Calculated properties

isolated slab with 3 metal-atom layers built from bulk P21/c HfO2 in the (-111) orientation, each surface carrying 4 added H2O per 44 Å² by r2SCAN on r2SCAN+rVV10 geometries (remark: not checked against measurements) -> formation energy relative to monoclinic P21/c bulk and gas-phase H2O at 0 K -192.0 meV per cation
isolated slab with 8 metal-atom layers built from bulk P21/c Hf0.5Zr0.5O2 in the (110) orientation, alternating Hf/Zr layers, coverage of 2 H2O per 38 Å² surface cell on each side by PBEsol on r2SCAN+rVV10 geometries (remark: not checked against measurements) -> formation energy relative to monoclinic P21/c bulk and gas-phase H2O at 0 K 35.6 meV per cation, relative energy of the parent bulk polymorph, referenced to bulk monoclinic P21/c 0.1 meV per cation